compound; system; theory; remark; result
gas-phase ligand exchange between Ni(acac)2 and SiCl4 yielding Ni(acac)Cl and SiCl3OC(CH3)(CHC(CH3)(O)); acac: acetylacetonate; ωB97M-V//ωB97X-D3(BJ); "not checked against measurements; a ground state's spin is unsure"; enthalpy change from the isolated reactants to the transition state of step 1 of 2 on the S = 1 surface at 298 K 0.0 kJ/mol
the gas-phase protolysis RuH2F3 + H2 → RuH3F2 + HF; -; PBE0-D3(BJ)//ωB97X-D3(BJ); "the same calculation in ωB97M-V missed its lab check on transition metals' reaction enthalpies; a species has a lower, rearranged form; a species is a high-lying doublet, not what would really form"; ΔH of reaction at 298 K -143.3 kJ/mol